compound; space group; case; theory; remark; substitution energy [eV]
CoPt5; Amm2; Pd_Pt center (site 3 of 5), 1 in 30; r2SCAN; doubtful: it includes the strain energy of another functional's geometry; -0.01